Calculated properties

Crystal & Case & Theory & Remark & Result \\
\hline
underdense amorphous InGaZnO$_{4}$ of density 5.53 g/cm³ & Zn atom (bonded to 4 O; to 5 O without the defect; 2.98 Å from the defect) at interstitial H (charge -1; as H on metal; nearest metals Zn at 1.7 Å, In at 1.9 Å, Zn at 3.0 Å, Ga at 3.3 Å and Ga at 3.5 Å) & r²SCAN & such values missed their lab check; a learned potential made the glass; usually not the lowest form at this charge; the sign means little, as η is near 1 & quadrupole coupling C_Q of ⁶⁷Zn 18.6 MHz; field-gradient asymmetry η 0.96 \\
amorphous Ga-Zn oxide (Ga:Zn = 1:2) & Zn atom (bonded to 3 O; 2.13 Å from the defect) at an O vacancy (charge +2; the missing O was bonded to 1 Ga and 2 Zn; nearest metals Zn at 2.1 Å, Ga at 2.5 Å, Zn at 2.5 Å, Ga at 2.6 Å and Ga at 3.7 Å) & LAK on r2SCAN geometries & such values missed their lab check; a learned potential made the glass & quadrupole coupling C_Q of ⁶⁷Zn 55.1 MHz \\
amorphous In-Ga-Zn oxide (In:Ga:Zn = 3:1:2) & Zn atom (bonded to 4 O; 3.53 Å from the defect) at an O vacancy (charge 0; the missing O was bonded to 1 In, 1 Ga and 2 Zn; nearest metals Ga at 1.7 Å, In at 1.9 Å, Zn at 2.4 Å, Zn at 2.9 Å and Zn at 2.9 Å) & r²SCAN & such values missed their lab check; a learned potential made the glass; includes a lasting rearrangement of the glass & quadrupole coupling C_Q of ⁶⁷Zn 12.4 MHz; field-gradient asymmetry η 0.63 \\
a-Ga-Zn-O (cation ratio Ga:Zn = 1:5) & Zn atom (bonded to 3 O and 1 H; to 4 O without the defect; 2.12 Å from the defect) at an O vacancy holding one H (charge +1; as H on metal; the missing O was bonded to 1 Ga and 3 Zn; nearest metals Zn at 1.5 Å, Zn at 2.1 Å, Zn at 2.1 Å, Ga at 2.4 Å and Zn at 3.4 Å) & LAK on r2SCAN geometries & such values missed their lab check; a learned potential made the glass & quadrupole coupling C_Q of ⁶⁷Zn 41.9 MHz \\
non-crystalline In–Ga–Zn oxide with [In]:[Ga]:[Zn] = 2:1:2 & Zn atom (bonded to 4 O; 2.28 Å from the defect) at interstitial H (charge -1; as a hydroxyl; nearest metals Zn at 2.3 Å, Ga at 2.5 Å, Ga at 2.5 Å, Zn at 2.6 Å and Zn at 2.8 Å) & r²SCAN & such values missed their lab check; a learned potential made the glass; metals trap two of the electrons, and in HSE06 such forms are almost never as stable as charge +1 & quadrupole coupling C_Q of ⁶⁷Zn 20.8 MHz; field-gradient asymmetry η 0.37 \\
non-crystalline In–Ga–Zn oxide with [In]:[Ga]:[Zn] = 1:1:4 & Zn atom (with a share of the trapped electrons; neighbours O at 1.99, 1.99 and 2.01 Å; nearest metal Zn at 2.64 Å; 1.71 Å from the defect) at an O vacancy (charge 0; the missing O was bonded to 4 Zn; nearest metals Zn at 1.7 Å, Zn at 1.8 Å, Zn at 2.0 Å, Zn at 2.1 Å and Zn at 2.8 Å) & LAK on r2SCAN geometries & such values missed their lab check; a learned potential made the glass & quadrupole coupling C_Q of ⁶⁷Zn -5.3 MHz; field-gradient asymmetry η 0.85 \\
non-crystalline In–Ga–Zn oxide with [In]:[Ga]:[Zn] = 1:3:6 & Zn atom (bonded to 4 O; 3.54 Å from the defect) at an O vacancy (charge 0; the missing O was bonded to 2 Ga and 1 Zn; nearest metals Ga at 1.3 Å, Ga at 1.3 Å, Zn at 3.0 Å, Zn at 3.0 Å and Zn at 3.5 Å) & LAK on r2SCAN geometries & such values missed their lab check; a learned potential made the glass; includes a lasting rearrangement of the glass & quadrupole coupling C_Q of ⁶⁷Zn 36.4 MHz \\
non-crystalline In–Ga–Zn oxide with [In]:[Ga]:[Zn] = 2:1:1 & Zn atom (neighbours O at 1.87, 2.06, 2.20 and 2.20 Å; H at 1.90 Å; nearest metal Ga at 2.85 Å; 1.9 Å from the defect) at an O vacancy holding two H (charge 0; as two H on metals; the missing O was bonded to 2 In and 2 Zn; nearest metals Zn at 2.0 Å, In at 2.1 Å, In at 2.2 Å, Zn at 2.5 Å and Zn at 3.4 Å) & HSE06 on r2SCAN geometries & such values missed their lab check; a learned potential made the glass & quadrupole coupling C_Q of ⁶⁷Zn -32.8 MHz; field-gradient asymmetry η 0.81 \\
amorphous In-Ga-Zn oxide (In:Ga:Zn = 1:3:2) & Zn atom (bonded to 3 O; to 4 O without the defect; 2.70 Å from the defect) at an O vacancy (charge +2; the missing O was bonded to 2 Ga and 1 Zn; nearest metals Ga at 2.3 Å, Zn at 2.7 Å, Ga at 3.2 Å, Ga at 3.4 Å and Zn at 3.5 Å) & LAK on r2SCAN geometries & such values missed their lab check; a learned potential made the glass & quadrupole coupling C_Q of ⁶⁷Zn 53.6 MHz \\
non-crystalline In–Ga–Zn oxide with [In]:[Ga]:[Zn] = 5:1:6 & Zn atom (bonded to 4 O; 3.35 Å from the defect) at an O vacancy (charge 0; the missing O was bonded to 1 In, 1 Ga and 1 Zn; nearest metals Zn at 1.5 Å, Ga at 1.7 Å, In at 2.7 Å, Zn at 3.2 Å and Zn at 3.4 Å) & HSE06 on r2SCAN geometries & such values missed their lab check; a learned potential made the glass; it may ionize in a larger cell & quadrupole coupling C_Q of ⁶⁷Zn 22.1 MHz \\
non-crystalline In–Ga–Zn oxide with [In]:[Ga]:[Zn] = 1:1:2 & Zn atom (bonded to 5 O at 2.06 to 2.15 Å), quenched sample no. 3, free of defects & LAK on r2SCAN geometries & such values missed their lab check; a learned potential made the glass & quadrupole coupling C_Q of ⁶⁷Zn 12.4 MHz \\
non-crystalline In–Ga–Zn oxide with [In]:[Ga]:[Zn] = 4:2:3 & Zn atom (bonded to 4 O; 2.55 Å from the defect) at an O vacancy holding two H (charge 0; as two H on metals; the missing O was bonded to 3 In and 1 Zn; nearest metals Zn at 2.1 Å, In at 2.2 Å, In at 2.3 Å, In at 2.5 Å and Zn at 3.1 Å) & HSE06 on r2SCAN geometries & such values missed their lab check; a learned potential made the glass & quadrupole coupling C_Q of ⁶⁷Zn 13.9 MHz \\
non-crystalline In–Ga–Zn oxide with [In]:[Ga]:[Zn] = 1:2:1 & Zn atom (neighbours O at 1.94, 1.94 and 1.96 Å; H at 1.74 Å; nearest metal Zn at 3.14 Å; 1.74 Å from the defect) at an O vacancy holding one H (charge +1; as H on metal; the missing O was bonded to 1 In, 2 Ga and 1 Zn; nearest metals Zn at 1.9 Å, In at 2.0 Å, Ga at 2.4 Å, Ga at 2.9 Å and Ga at 3.2 Å) & HSE06 on r2SCAN geometries & such values missed their lab check; a learned potential made the glass; includes a lasting rearrangement of the glass & quadrupole coupling C_Q of ⁶⁷Zn 17.8 MHz; field-gradient asymmetry η 0.47 \\
non-crystalline In–Ga–Zn oxide with [In]:[Ga]:[Zn] = 2:3:1 & Zn atom (bonded to 4 O; 3.14 Å from the defect) at an O vacancy holding two H (charge 0; as two H on metals; the missing O was bonded to 1 In and 2 Ga; nearest metals Ga at 1.8 Å, In at 2.1 Å, Ga at 2.5 Å, Zn at 3.3 Å and Ga at 3.4 Å) & r²SCAN & such values missed their lab check; a learned potential made the glass & quadrupole coupling C_Q of ⁶⁷Zn 16.0 MHz; field-gradient asymmetry η 0.72 \\
a-In-Zn-O (cation ratio In:Zn = 1:3) & Zn atom (bonded to 4 O; 2.39 Å from the defect) at interstitial H (charge +1; as a hydroxyl; nearest metals Zn at 2.4 Å, Zn at 2.4 Å, Zn at 2.4 Å, In at 2.5 Å and In at 2.7 Å) & LAK on r2SCAN geometries & such values missed their lab check; a learned potential made the glass; the sign means little, as η is near 1 & quadrupole coupling C_Q of ⁶⁷Zn -22.9 MHz \\
a-In-Zn-O (cation ratio In:Zn = 1:1) & Zn atom (bonded to 4 O at 1.93 to 1.98 Å), quenched sample no. 4, free of defects & r²SCAN & such values missed their lab check; a learned potential made the glass & quadrupole coupling C_Q of ⁶⁷Zn 18.0 MHz; field-gradient asymmetry η 0.51 \\
a-In-Zn-O (cation ratio In:Zn = 1:5) & Zn atom (bonded to 4 O; 2.65 Å from the defect) at interstitial H (charge +1; as a hydroxyl; nearest metals Zn at 2.4 Å, Zn at 2.5 Å, Zn at 2.5 Å, Zn at 2.6 Å and Zn at 2.7 Å) & r²SCAN & such values missed their lab check; a learned potential made the glass; includes a lasting rearrangement of the glass & quadrupole coupling C_Q of ⁶⁷Zn 29.2 MHz; field-gradient asymmetry η 0.31 \\